DFT results

Q: What does r2SCAN give for tetragonal copper nitroprusside (FeCuC5N6O) ((001)-plane biaxial strain: +2.4%)?
A: The net moment is 0.1 μB per atom.

Task: estimate the BLYP result for tetragonal calcium chromium manganese phosphide (CaCrMnP2) (I-4m2) ((100)-plane biaxial strain: -3%).
Answer: net moment 0.6 μB per atom

Task: estimate the SOGGA11-X result for MnHgCl2 (C2/m) (+2.4% biaxial strain in the (010) plane, other dimensions held).
Answer: net moment 0.0 μB per atom

Task: estimate the PBEsol result for tetragonal intermetallic VPd2Pt (P4/mmm) ((100)-plane biaxial strain: -2.4%).
Answer: net moment 0.3 μB per atom

Task: estimate the r2SCAN result for orthorhombic yttrium manganese silicide (YMn2Si2) (Fmmm).
Answer: net moment 0.9 μB per atom

Task: estimate the HSE06 result for cubic manganese rhodium cobalt silicide (MnRhCoSi) (F-43m).
Answer: net moment 1.3 μB per atom

Task: estimate the rSCAN result for hexagonal intermetallic TiCd2 (P6/mmm).
Answer: net moment 0.5 μB per atom

Task: estimate the r2SCAN result for orthorhombic magnesium zinc copper oxide (Mg2ZnCu2O5) (Imm2) (fixed Mg2ZnCd2O5 cell).
Answer: net moment 0.2 μB per atom

Q: What does r2SCAN give for rhombohedral sodium ruthenium bromide (Na2RuBr6) (R-3)?
A: The net moment is 0.2 μB per atom.

Q: What does vdW-DF-cx give for Mn2Ni3Ag (P4/mmm)?
A: The net moment is 1.4 μB per atom.

Task: estimate the WC result for hexagonal cadmium manganese sulfide (Cd2MnS3) (P63mc) ((11-20)-plane biaxial strain: +1%) (remark: not the ground state).
Answer: net moment 0.8 μB per atom

Q: What does MS-B86bl give for tetragonal barium titanium sulfide (Ba3Ti2S6) (I4/mmm)?
A: The net moment is 0.1 μB per atom.